Bi single atom on freestanding 1H-MoS2 (monolayer) with a 21.8° tilt grain boundary of 5-7 dislocation cores and Mo-Mo bonds was studied in r²SCAN+rVV10 (remark: not checked against measurements), where its ΔE‡ for passage through the sheet, relative to the landing site equals 3.82 eV.
Within r²SCAN+rVV10, single Sc atom on defective monolayer h-BN (free-standing, single B vacancy) (remark: not checked against measurements; leaving the opening costs more) is found to have a ΔE‡ for passage through the sheet, relative to the landing site of 2.14 eV.
Within RPBE on rev-vdW-DF2 geometries, one Y atom on suspended single-layer 1H-TaS2 with two vertically aligned S vacancies, one per face (remark: not checked against measurements) is found to have a ΔE‡ for passage through the sheet, relative to the landing site of 2.49 eV.
Within rev-vdW-DF2 on r²SCAN+rVV10 geometries, one Sn atom on suspended single-layer 1H-MoS2 with two vertically aligned S vacancies, one per face (remark: not checked against measurements; the top is a crossing of two electronic states; assumes that the spin changes freely) is found to have a ΔE‡ for passage through the sheet, relative to the landing site of 3.84 eV.
Sr/1H-MoS2 monolayer with one upper-face S monovacancy (one Sr atom, no substrate) was studied in rev-vdW-DF2 on r²SCAN+rVV10 geometries (remark: not checked against measurements; an electronic state is unsure; assumes that the spin changes freely), where its top-to-bottom penetration barrier (E_b) from the as-landed adsorbed state equals 8.75 eV and its out-of-plane diffusion barrier across the sheet from the bottom side, from the landing site equals 7.45 eV.
one Cr atom on free-standing graphene with a single C vacancy, at 6% biaxial tension was studied in RPBE on r²SCAN+rVV10 geometries (remark: not checked against measurements; leaving the opening costs more), where its ΔE‡ for passage through the sheet, relative to the landing site equals 1.22 eV.
Within r²SCAN+rVV10, single Ta atom on freestanding monolayer h-BN with a divacancy (remark: not checked against measurements; leaving the opening costs more) is found to have a ΔE‡ for passage through the sheet, relative to the landing site of 0.92 eV.
Within rev-vdW-DF2 on r²SCAN+rVV10 geometries, one Ga atom on a perfect, vacancy-free 1T-TiS2 ML sheet (freestanding) (remark: not checked against measurements) is found to have a ΔE‡ for passage through the sheet, relative to the landing site of 3.25 eV.
Within HSE06+rVV10 on r²SCAN+rVV10 geometries, one Co atom on a perfect, vacancy-free 1T-PtS2 ML sheet (freestanding) (remark: not checked against measurements; a trap on the path costs more to leave) is found to have a ΔE‡ for passage through the sheet, relative to the landing site of 1.79 eV.
Within r²SCAN+rVV10, lone molybdenum adatom on suspended monolayer graphene with a single C vacancy whose 3 bordering atoms are all nitrogen substitutionals (remark: not checked against measurements; leaving the opening costs more) is found to have a ΔE‡ for passage through the sheet, relative to the landing site of 2.60 eV.
Within RPBE on r²SCAN+rVV10 geometries, one Pt atom on a perfect, vacancy-free 1T-HfSe2 ML sheet (freestanding) (remark: not checked against measurements) is found to have a ΔE‡ for passage through the sheet, relative to the landing site of 1.46 eV.
Within r²SCAN+rVV10, one Pd atom on free-standing graphene with a six-atom hole (one ring) whose 6 rim atoms are replaced by N (remark: not checked against measurements; the atom falls into the opening, which then holds it; leaving the opening costs more) is found to have a ΔE‡ for passage through the sheet, relative to the landing site of 0.00 eV.
Within rev-vdW-DF2 on r²SCAN+rVV10 geometries, one Cs adatom on free-standing monolayer h-BN with a four-atom hole (one N and its three neighbours) whose 6 rim atoms are replaced by O (remark: not checked against measurements) is found to have a ΔE‡ for passage through the sheet, relative to the landing site of 1.68 eV.
Within r²SCAN+rVV10 on rev-vdW-DF2 geometries, single W atom on freestanding monolayer 1H-TaS2 with an O_S substitutional defect in the upper face (remark: not checked against measurements; noisy, as this method makes the sheet falsely magnetic) is found to have a top-to-bottom penetration barrier (E_b) from the as-landed adsorbed state of 3.00 eV and an out-of-plane diffusion barrier across the sheet from the bottom side, from the landing site of 3.22 eV.
Within rev-vdW-DF2 on r²SCAN+rVV10 geometries, one Ni atom on free-standing monolayer 1H-MoTe2 with one Te vacancy in the upper face (remark: not checked against measurements) is found to have a top-to-bottom penetration barrier (E_b) from the as-landed adsorbed state of 0.88 eV and an out-of-plane diffusion barrier across the sheet from the bottom side, from the landing site of 0.16 eV.
Within HSE06+rVV10 on r²SCAN+rVV10 geometries, one Cu atom on a perfect, vacancy-free 1T-HfSe2 ML sheet (freestanding) (remark: not checked against measurements; may not be converged) is found to have a ΔE‡ for passage through the sheet, relative to the landing site of 2.19 eV.
lone Fe atom on a substrate-free pristine 1H-WSe2 single layer was studied in r²SCAN+rVV10 (remark: not checked against measurements; the saddle is unconfirmed; assumes that the spin changes freely), where its ΔE‡ for passage through the sheet, relative to the landing site equals 0.80 eV.
Within RPBE on r²SCAN+rVV10 geometries, single Mn atom on defective monolayer h-BN (free-standing, single N vacancy) (remark: not checked against measurements; the top is a crossing of two electronic states; assumes that the spin changes freely) is found to have a top-to-bottom penetration barrier (E_b) from the as-landed adsorbed state of 2.73 eV and an out-of-plane diffusion barrier across the sheet from the bottom side, from the landing site of 2.73 eV.
one Mn atom on a perfect, vacancy-free 1T-HfS2 ML sheet (freestanding) was studied in RPBE on r²SCAN+rVV10 geometries (remark: not checked against measurements), where its ΔE‡ for passage through the sheet, relative to the landing site equals 2.75 eV.
Within r²SCAN+rVV10, a single Se atom on freestanding graphene with one C monovacancy (remark: r2SCAN+rVV10 missed the one such barrier measured; only between two bound sites, not for getting free) is found to have an activation barrier for migration from the landing site through the 2D layer of 3.98 eV.
Within r²SCAN+rVV10, one Zn atom on suspended single-layer 1H-MoSe2 with two vertically aligned Se vacancies, one per face (remark: not checked against measurements; assumes that the spin changes freely) is found to have a ΔE‡ for passage through the sheet, relative to the landing site of 2.00 eV.
one Y atom on free-standing monolayer GaS with one S vacancy in the upper face was studied in RPBE on r²SCAN+rVV10 geometries (remark: not checked against measurements; a trap on the path costs more to leave; from below, a trap on the path costs more to leave; the highest hop lies on one face, not in the crossing; leaving the opening costs more), where its top-to-bottom penetration barrier (E_b) from the as-landed adsorbed state equals 1.16 eV and its out-of-plane diffusion barrier across the sheet from the bottom side, from the landing site equals 0.49 eV.
one Ru atom on free-standing pristine monolayer InSe was studied in rev-vdW-DF2 on r²SCAN+rVV10 geometries (remark: not checked against measurements; may not be converged; a trap on the path costs more to leave; this method shows no barrier at that structure), where its ΔE‡ for passage through the sheet, relative to the landing site equals -0.21 eV.
one Ta atom on free-standing monolayer 1T-PtSe2 with one Se vacancy in the upper face was studied in r²SCAN+rVV10 (remark: not checked against measurements; may not be converged; from below, a trap on the path costs more to leave; assumes that the spin changes freely), where its top-to-bottom penetration barrier (E_b) from the as-landed adsorbed state equals 3.44 eV and its out-of-plane diffusion barrier across the sheet from the bottom side, from the landing site equals 0.11 eV.